Calculated properties

Ge2SiC (P3m1), Ga(Ge) defect (next to 1 C), 1 out of 18
functional: PBE+D3(BJ)
remark: doubtful: it includes the strain energy of another functional's geometry
energy of substitution: -0.05 eV

Ta2Nb2Se3STe4, sheet
functional: PBE
alloy formation energy referenced to the corresponding TaNbSe2Te2 and TaNbS2Te2 sheets: -0.678 meV/atom

CsI3 (cesium triiodide) (Pnma), (001) surface, 15.7-Å-thick slab
functional: PW91
ionisation energy: 6.10 eV

HgZn2Se3 (Imm2)
functional: RPBE
conduction-band effective mass: 0.06 m₀

W3MoSe8 (Imm2), In(W) defect (site 2 of 2), 1 out of 6
functional: PBE
remark: doubtful
net spin magnetisation per cell: 0.000 μ_B
largest single-site spin moment (m_max): 0.000 μ_B

MoSTe (P-3m1)
functional: HSE03
remark: doubtful: the step to a band edge, which was taken from another method's bands, may not hold here
calculated HOMO-LUMO energy gap ΔEHL: 0.000 eV

RuNi2Si6 (I4/mmm)
functional: PET-OMat-S (machine-learned potential)
remark: without LO-TO splitting
highest optical phonon frequency at Γ: 366 1/cm

β-silicon nitride
functional: PBE0@PBE
calculated smallest direct gap: 6.745 eV
lab value: Si3N4 (γ, spinel, Fd-3m): band gap 5.05 eV (direct)

Ag (silver) (R-3m), (0001) surface, 14.2-Å-thick slab
functional: r2SCAN
density of states N(E) averaged over approximately EF ± 0.2 eV: 0.280 states/eV per atom

Au, (111) film, about 13 Å thick, with W for the outermost Au
functional: PBEsol
remark: doubtful
work function: 5.40 eV

TiSSe (P3m1), sheet, layer count 2
functional: LDA
remark: doubtful
work function: 5.65 eV

Si2CGe(11-20) surface (P3m1), 6.9-Å-thick slab
functional: LDA
E_vac − E_CBM: 4.54 eV

SbSeI (antimony selenoiodide) (P21/c), Se(I)^{0} defect, cell size N_atoms = 36
functional: PBE0
calculated largest spacing between adjacent energy levels near the Fermi level: 1.481 eV
calculated HOMO-LUMO energy gap ΔEHL: 0.926 eV
largest single-site spin moment (m_max): 0.359 μ_B
lab value: undoped SbSeI (Pnma): band gap 1.7 eV (single crystal, indirect)

MnRuP2(010) surface (Pmc21), 12.2-Å-thick slab
functional: MACE-MPA-0 (machine-learned potential)
surface energy: 2.38 J m-2

SrCaCu2Sb2(11-20) surface (P-3m1), 9.0-Å-thick slab
functional: PBE
E_vac − E_CBM: 2.97 eV

Fe (iron) (Fm-3m), (001) surface, 3.6-Å-thick slab
functional: WC
remark: doubtful: it includes the strain energy of another functional's geometry
surface energy: 2.88 J m-2
lab value: Fe (phase not stated): mean surface energy 2 J/m² (solid, at elevated temperature)